{"compound": "orthorhombic Cu1 Rh2 Sr2", "space_group": "Immm, no. 71", "method": "r²SCAN", "average volume per atom [Å^3/atom]": 22.2}